compound; functional; Fe spin moment [Bohr magnetons]; expt.
CuAl2-type FeGe₂; rVV10; 1.42; ordered moment 1 μB (for Fe, 4.2 K, approximate)
hexagonal FeGe; vdW-DF-cx; 1.44; ordered moment 1.7 μB (hexagonal, for Fe, neutron diffraction)